DFT results

Q: What does r²SCAN + SOC give for electron carriers in tetragonal BaLa2ZnS5 (#140)?
A: The highest power factor over relaxation time (300 K) is 3.3 ×10¹⁰ W/(m K² s), the highest power factor over relaxation time (600 K) is 9.0 ×10¹⁰ W/(m K² s) and the highest power factor over relaxation time (900 K) is 14 ×10¹⁰ W/(m K² s).

Q: What does HSE06 hybrid DFT give for holes in DyCuSn (P63/mmc)?
A: The Seebeck coefficient at 300 K (doping 1e+18 per cm³) is -3 μV/K, the Seebeck coefficient at 300 K (doping 1e+19 per cm³) is -3 μV/K, the Seebeck coefficient at 300 K (doping 1e+20 per cm³) is -3 μV/K and the Seebeck coefficient at 300 K (doping 1e+21 per cm³) is -5 μV/K.

Task: estimate the r2SCAN meta-GGA result for trigonal Yb3P6O6N8 (#147).
Answer: mean on site force constant (Yb) 60 N/m, mean on site force constant (P) 859 N/m, mean on site force constant (O) 317 N/m and mean on site force constant (N) 481 N/m

Task: estimate the r2SCAN meta-GGA result for orthorhombic LaPtO3 (#57).
Answer: computed least direct gap 0.18 eV and computed band gap with spin-orbit coupling 0.00 eV

Task: estimate the r2SCAN meta-GGA result for orthorhombic Mg3Ti2O7 (#36).
Answer: elastic constant (C44) 60.4 GPa, elastic constant (C55) 82.9 GPa and elastic constant (C66) 107 GPa

Q: What does r2SCAN meta-GGA give for ZnInGaSeS3 (P1) (remark: signs depend on the cell's orientation)?
A: The piezoelectric stress coefficient (e21) is 0.02 C/m², the piezoelectric stress coefficient (e22) is 0.02 C/m², the piezoelectric stress coefficient (e23) is 0.02 C/m², the piezoelectric stress coefficient (e24) is -0.09 C/m², the piezoelectric stress coefficient (e25) is -0.16 C/m² and the piezoelectric stress coefficient (e26) is 0.01 C/m².

Task: estimate the r²SCAN+rVV10 result for orthorhombic BaYCuTe2Se (#63).
Answer: rms displacement at 298 K (Se, a) 0.094 Å, rms displacement at 298 K (Se, b) 0.100 Å and rms displacement at 298 K (Se, c) 0.084 Å

Task: estimate the HSE06 hybrid DFT result for electron carriers in rhombohedral Ga7Se10 (#155).
Answer: Seebeck coefficient at 600 K (doping 1e+18 per cm³) -619 μV/K, Seebeck coefficient at 600 K (doping 1e+19 per cm³) -424 μV/K, Seebeck coefficient at 600 K (doping 1e+20 per cm³) -250 μV/K and Seebeck coefficient at 600 K (doping 1e+21 per cm³) -93 μV/K